DFT results

Crystal & Space group & Theory & Result \\
\hline
Sc6Au2ON & Fm-3m & r2SCAN & number of electrons in occupied 3d states per Sc atom 1.8; occupied Sc 3d band center relative to the Fermi level -1.89 eV; number of electrons in occupied 5d states per Au atom 9.5; occupied Au 5d band center relative to the Fermi level -4.50 eV; number of electrons in occupied 2p states per O atom 5.0; occupied O 2p band center relative to the Fermi level -6.78 eV \\
La6Os2PtBr3 & C2/m & r²SCAN+rVV10 & number of electrons in occupied 5d states per Pt atom 8.9; occupied Pt 5d band center relative to the Fermi level -3.65 eV; number of electrons in occupied 4p states per Br atom 5.4; occupied Br 4p band center relative to the Fermi level -5.45 eV \\
C4H9Br2NO2Pb2 & P-1 & r²SCAN+rVV10 & number of electrons in occupied 6p states per Pb atom 1.1; barycentre of the filled part of the Pb 6p band referenced to the valence band edge E_v -2.52 eV; number of electrons in occupied 2p states per C atom 2.8; barycentre of the filled part of the C 2p band referenced to the valence band edge E_v -5.47 eV; number of electrons in occupied 2p states per O atom 4.7; barycentre of the filled part of the O 2p band referenced to the valence band edge E_v -3.27 eV \\
NiGaCrO4 & Imma & r²SCAN+U & number of electrons in occupied 3d states per Ni atom 8.2; barycentre of the filled part of the Ni 3d band referenced to the valence band edge E_v -2.92 eV; number of electrons in occupied 4s states per Ga atom 0.5; barycentre of the filled part of the Ga 4s band referenced to the valence band edge E_v -6.92 eV; number of electrons in occupied 4p states per Ga atom 0.8; barycentre of the filled part of the Ga 4p band referenced to the valence band edge E_v -4.98 eV \\
Y2PdZn7 & P-4m2 & r2SCAN & number of electrons in occupied 4d states per Y atom 2.6; occupied Y 4d band center relative to the Fermi level -2.00 eV; number of electrons in occupied 4d states per Pd atom 9.5; occupied Pd 4d band center relative to the Fermi level -3.11 eV; number of electrons in occupied 3d states per Zn atom 10; occupied Zn 3d band center relative to the Fermi level -7.45 eV \\
Zr2Ni2Cu2GaAl & P-4m2 & r2SCAN & number of electrons in occupied 4d states per Zr atom 3.3; occupied Zr 4d band center relative to the Fermi level -2.61 eV; number of electrons in occupied 3d states per Ni atom 8.8; occupied Ni 3d band center relative to the Fermi level -1.92 eV; number of electrons in occupied 3d states per Cu atom 9.7; occupied Cu 3d band center relative to the Fermi level -3.53 eV \\
Y6CoIn2 & Imm2 & r2SCAN & number of electrons in occupied 4d states per Y atom 2.0; occupied Y 4d band center relative to the Fermi level -1.28 eV; number of electrons in occupied 3d states per Co atom 7.9; occupied Co 3d band center relative to the Fermi level -1.73 eV; number of electrons in occupied 5s states per In atom 1.2; occupied In 5s band center relative to the Fermi level -5.61 eV \\
LaMgIrZn2 & Imm2 & r2SCAN & number of electrons in occupied 3d states per Zn atom 10; occupied Zn 3d band center relative to the Fermi level -7.45 eV \\
BiInSe & Pnma & r²SCAN+rVV10 & number of electrons in occupied 6s states per Bi atom 1.8; barycentre of the filled part of the Bi 6s band referenced to the valence band edge E_v -10.10 eV; number of electrons in occupied 6p states per Bi atom 3.1; barycentre of the filled part of the Bi 6p band referenced to the valence band edge E_v -1.82 eV; number of electrons in occupied 5s states per In atom 1.2; barycentre of the filled part of the In 5s band referenced to the valence band edge E_v -5.30 eV \\
Ba2AgTeO6 & I4/m & r2SCAN & number of electrons in occupied 4d states per Ag atom 9.4; barycentre of the filled part of the Ag 4d band referenced to the valence band edge E_v -3.03 eV; number of electrons in occupied 5p states per Ba atom 5.9; barycentre of the filled part of the Ba 5p band referenced to the valence band edge E_v -10.71 eV; number of electrons in occupied 5s states per Te atom 0.7; barycentre of the filled part of the Te 5s band referenced to the valence band edge E_v -9.36 eV \\
KCuPO4 & P21 & r²SCAN+U & number of electrons in occupied 3p states per K atom 6.0; barycentre of the filled part of the K 3p band referenced to the valence band edge E_v -11.23 eV; number of electrons in occupied 3d states per Cu atom 9.2; barycentre of the filled part of the Cu 3d band referenced to the valence band edge E_v -3.17 eV; number of electrons in occupied 3p states per P atom 1.1; barycentre of the filled part of the P 3p band referenced to the valence band edge E_v -4.96 eV \\
Zr2Ni2Sn & Cmmm & r2SCAN & number of electrons in occupied 4d states per Zr atom 3.1; occupied Zr 4d band center relative to the Fermi level -2.35 eV; number of electrons in occupied 3d states per Ni atom 8.8; occupied Ni 3d band center relative to the Fermi level -2.33 eV; number of electrons in occupied 5s states per Sn atom 1.4; occupied Sn 5s band center relative to the Fermi level -7.95 eV \\